Computed values

compound & space group & theory & remark & formation energy referenced to the P6/mmm phases of MgB$_{2}$ and TiB$_{2}$ [meV/atom] \\
\hline
MgTiB$_{4}$ (magnesium titanium boride) & #71 & r2SCAN & doubtful: it includes the strain energy of another functional's geometry & 71.03 \\